Compound  Space group  Method  Lowest optical phonon at the zone centre (negative if imaginary) [cm⁻¹]
Cd6S2Se3Te  P3m1, no. 156  Stillinger-Weber (force field)  34.04
In5Al3P8  Cm  GFN1-xTB (tight binding)  41.08